Computed values

Compound, Space group, Case, Method, Remark, Result
amorphous SiO₂ film surface with an areal OH density of 4.1/nm², -, "reaction [C4H12NSi]* + Ru(acac)2(CO)2 → [C4H12NSi]Ru(acac)2(CO)* + CO (Ru(acac)2(CO)2 = bis(acetylacetonato)dicarbonylruthenium) at a full inhibitor layer of bis(dimethylamino)dimethylsilane (bound by SiMe2(NMe2)2 + H* → SiC4H12N* + C2H7N; 2.1 per nm²), less one molecule per cell,, A = 1.45 nm² per cell", ωB97M-V//r2SCAN+rVV10, not checked against measurements; one patch of a glass that a learned potential made; the reference layer relaxed to a lower form; the slab has a lower form, TS energy relative to separated reactants 0.85 eV; surface reaction barrier starting from the adsorbed state 2.17 eV; ΔEr for forming the adsorbed products from the non-interacting reactants -0.21 eV; reaction energy between isolated reactants and isolated products -0.21 eV
electron-impact dissociative attachment of NbOBr₃ gas forming NbOBr₂ and Br⁻, -, -, B2GP-PLYP-D3(BJ)//ωB97X-D3(BJ), not checked against measurements, "Eth (thermochemical, 0 K) 0.73 eV"
decomposition of chemisorbed or physisorbed CH₃CH(CH₂)CH₃ to surface-bound CH₃CH(CH)CH₃ and H on Al/Ni-terminated NiAl(110), -, -, harmonic transition-state theory on RPBE//rev-vdW-DF2, -, "base-10 logarithm of the forward reaction rate constant in s⁻¹ at 200 °C 4.5; base-10 logarithm of the forward reaction rate constant in s⁻¹ at 300 °C 5.9; base-10 logarithm of the forward reaction rate constant in s⁻¹ at 400 °C 7.0; log10 kb (s⁻¹ per site, unit coverages) at 300 °C 9.1"
gas-phase dissociative electron attachment e⁻ + nPrOH → CH2CH2OH + CH3⁻, -, parent molecule: 1-propanol, ωB97M-V//ωB97X-D3(BJ), not checked against measurements, "Eth (thermochemical, 0 K) 3.76 eV"
rutile TiO2 with 1 Al for Ti and 1 F for O in 8 formula units, -, "lowest arrangement found, (101) film clamped to the lattice of SnO2, space group P1, the ideal rutile cell's axes", r2SCAN+rVV10, "this method missed its lab check; for one orientation of the dopants; the cell is polar, so this may be a frozen ferroelectric's response; r2SCAN+rVV10 missed a lab check of how strain shifts anatase's soft mode; undoped rutile TiO2 comes out much too soft", soft phonon frequency for polarization along a 179 1/cm; polar soft-mode frequency ωSM along b 171 1/cm; soft-mode frequency ωs in the c direction 91 1/cm; fractional soft-mode contribution to ε_ion along a 0.57; ratio of the soft-mode dielectric strength to the ionic permittivity along b 0.53; relative contribution of the soft mode to the lattice dielectric constant along c 0.41
"HfO₂, orthorhombic Pbca, antipolar, V_O site fraction 1.56%, uncompensated", -, "Hf₃₂O₆₃ supercell in its lowest-energy orientation, clamped to the +2% biaxially strained (001) plane of the polar phase", r2SCAN+rVV10, not checked against measurements, film energy relative to the polar orthorhombic phase (Pca2_1) film -25.5 meV per formula unit
amorphous In-Ga-Zn oxide (In:Ga:Zn = 5:1:3), -, "O atom (bonded to 4 In; 3.50 Å from the defect) at an O vacancy (charge +2; the missing O was bonded to 4 In; nearest metals In at 2.1 Å, In at 2.4 Å, In at 2.5 Å, In at 2.6 Å and Zn at 3.7 Å)", LAK on r2SCAN geometries, such values missed their lab check; a learned potential made the glass, NQCC C_Q for ¹⁷O -0.63 MHz
adsorbed SiFN(CH₃)₂ on Si-terminated Mo₃Si(110), -, -, RPBE//rev-vdW-DF2, the same calculation in rev-vdW-DF2 missed its lab check, "E_form relative to CH₄, NH₃, SiH₄, HF and H₂ gases 0.52 eV"
isolated slab with 6 metal-atom layers built from bulk P21/c ZrO₂ in the (100) orientation, -, each surface carrying 1 added H₂O per 28 Å², HSE06 on r2SCAN+rVV10 geometries, the same calculation in r2SCAN+rVV10 missed its lab check, "surface formation energy (mean of both faces, relative to the crystal and free H2O at 0 K) 0.70 J m⁻²; E_ads per H₂O on the clean slab (negative if exothermic) -1.597 eV"
bare amorphous InGaZnO4, -, "surface Ga atom (bonded to 4 O, and to N of the adsorbate; 1.7 Å below the adsorbate-free surface's top heavy atom) beside intact adsorbed ZrCp(NMe2)3, coverage 0.86 per nm²", r2SCAN+rVV10, "one small patch, and a learned potential made the glass; at best metastable, as a reacted form is lower", shortest Ga–O bond length 1.85 Å; longest Ga–O bond 2.12 Å; substrate–adsorbate bond distance d(Ga–N) 1.99 Å
CaAuAl, Pnma, "r2SCAN structure, axes b < a < c", HSE06, -, "product of bulk resistivity and electron mean free path for current along a, with constant mean free path 26.8 ×10⁻¹⁶ Ω m²; product of bulk resistivity and electron mean free path for current along b, with constant mean free path 16.8 ×10⁻¹⁶ Ω m²; c-axis ρ₀λ figure of merit in the constant-mean-free-path approximation 19.6 ×10⁻¹⁶ Ω m²; resistivity-mean free path product ρλ in the constant-λ approximation (from the orientationally averaged conductivity) 20.3 ×10⁻¹⁶ Ω m²"
"Zn+Si co-substituted AlN in the zinc blende structure (cation site fractions: Zn 4.17%, Si 4.17%)", -, "zero stress, one Al₄₄Zn₂Si₂N₄₈ special quasirandom structure (SQS)", r2SCAN+rVV10, -, "average effective coordination number of Al 4.0; d_mean(Al), bond length 1.888 Å; average effective coordination number of Si 4.0; d_mean(Si), bond length 1.773 Å; average effective coordination number of Zn 4.0; d_mean(Zn), bond length 2.009 Å"
gas-phase dissociative ionization e⁻ + InMe(NMe2)2 → In(NMe2)2 + CH3⁺ + 2 e⁻, -, -, PBE0-D3(BJ)//ωB97X-D3(BJ), not checked against measurements, "Eth (thermochemical, 0 K) 12.52 eV"
amorphous In-Ga-Zn oxide (In:Ga:Zn = 1:1:4), -, "O atom (bonded to 2 Ga and 1 Zn; 3.71 Å from the defect) at an O vacancy (charge +2; the missing O was bonded to 2 In, 1 Ga and 1 Zn; nearest metals In at 1.9 Å, Zn at 2.0 Å, Ga at 2.4 Å, In at 2.6 Å and Zn at 3.2 Å)", HSE06 on r2SCAN geometries, such values missed their lab check; a learned potential made the glass, NQCC C_Q for ¹⁷O 5.14 MHz
Ag migration along the Σ5 (310)[001] symmetric tilt grain boundary in fcc Cu, -, -, PBEsol, the same calculation in r2SCAN missed its lab check; may depend on the cell's width, "activation energy Q for diffusion parallel to [001], incl. any defect formation 1.55 eV; activation energy Q for diffusion parallel to [1-30], incl. any defect formation 1.64 eV; activation energy difference relative to bulk diffusion, along the easiest direction -0.37 eV; lowest grain-boundary diffusion activation energy relative to bulk, including the segregation energy -1.13 eV"
"amorphous mixed oxide of indium, gallium and zinc in the atomic proportions 10:1:1", -, "In atom (neighbours O at 2.10, 2.10, 2.12, 2.18 and 2.25 Å; H at 2.44 Å; nearest metal Ga at 3.25 Å; 2.44 Å from the defect) at interstitial H (charge 0; as H on metal; nearest metals Zn at 1.8 Å, In at 2.4 Å, Ga at 2.7 Å, In at 3.0 Å and Ga at 3.1 Å)", HSE06 on r2SCAN geometries, a learned potential made the glass; this form is never the stable one in HSE06, l = 0 component of the spin population in the atom's PAW augmentation sphere -0.005 electrons; atomic p spin population (PAW sphere) -0.004 electrons; d-projected spin population within the atomic PAW sphere 0.002 electrons